DFT results

ordered Ge<sub>0.3125</sub>Si<sub>0.6875</sub> (Cm), In<sub>Ge</sub>, site 2a at 0.87 0 0.06, in the growth that favours it most by r2SCAN with HSE06 band edges -> E<sub>form</sub> at the VBM (q = 0) 1.39 eV, E<sub>form</sub> at the VBM (q = -1) 1.52 eV